Within r²SCAN, cubic RbMgBO<sub>3</sub> (P2<sub>1</sub>3) (for T = 600 K) is found to have a lattice component of thermal conductivity (κ<sub>l</sub>) of 1.2 W/m·K, an isotopically pure lattice thermal conductivity of 1.2 W/m·K, a lattice thermal conductivity at a grain size of 100 nm of 1.1 W/m·K, a thermal diffusivity of the lattice of 0.47 mm²/s, an isochoric heat capacity Cv of 2.60 MJ/(m³ K) and a heat-capacity-weighted anharmonic linewidth (% of frequency) of 7.0.